Simulation summary

NbTiSi₂ (Pmn2₁)
functional: PBEsol
intrinsic resistivity at 300 K: 28 uOhm cm

NbW (Cmmm), at 7.5 GPa
functional: PBEsol
intrinsic resistivity at 300 K: 4 uOhm cm

C54 TiSi2 (Fddd), +2.4% uniaxial strain along [001], other dimensions held
functional: r²SCAN
intrinsic resistivity at 300 K: 12 uOhm cm
expt.: unstrained TiSi2 (Fddd): resistivity = 18 μΩ cm (298 K)

TaW₃ (Cmcm)
functional: PBEsol
intrinsic resistivity at 300 K: 4 uOhm cm